DFT results

formula	symmetry	system	theory	mean outward relaxation of the nearest neighbours around the defect [Å]	largest host-atom relaxation distance [Å]
Al3GaIn2As6	P3m1	neutral As vacancy (site 2 of 6), 36-atom cell	DFT (r2SCAN)	-0.313	0.446